{"compound": "FeSi2", "space_group": "P4/mmm, #123", "method": "HSE06", "remark": "doubtful: it includes the strain energy of another functional's geometry", "formation energy [eV atom⁻¹]": 0.0, "measured": "formation enthalpy = -77.8 kJ/mol (tetragonal)"}
{"compound": "Mg2In9Ga", "space_group": "P4/mmm", "method": "PET-OMAD-S (machine-learned potential)", "formation energy [eV atom⁻¹]": 0.0}
{"compound": "TaNbWMo", "space_group": "P4mm, #99", "method": "MACE-MPA-0 (machine-learned potential)", "formation energy [eV atom⁻¹]": -0.1}
{"compound": "Ca3LaGe2", "space_group": "Pmc2_1, #26", "method": "r2SCAN+D3(BJ)-ATM", "remark": "doubtful: it includes the strain energy of another functional's geometry", "formation energy [eV atom⁻¹]": -0.7}